DFT results

formula  system  theory  remark  work of cleaving inside the Rh, leaving its interfacial layer attached [J/m²]
coincidence interface of Rh(111) with Si-terminated 3C-SiC(111)  lattices matched 4:3 by surface cells, in-plane rotation 30°, SiC lattice strained to fit by 0.7% and 0.7%  RPBE  not checked against measurements; an idealized interface  3.06
coincidence interface of Rh(111) with O-terminated α-quartz SiO2(0001)  lattices matched 13:4 by surface cells, in-plane rotation 13.9°, SiO2 lattice strained to fit by -1.5% and -1.5%  DFT (r2SCAN)  not checked against measurements; an idealized interface; the bare oxygen-rich face may have a lower form; its electronic or magnetic state is unsure; the clean interface may be only metastable  4.72
coincidence interface of Rh(111) with two sheets of graphene  cell matching 13:16, misorientation 13.9°, strain on graphene -1.6%/-1.6%  r²SCAN+rVV10  not checked against measurements; an idealized interface  5.23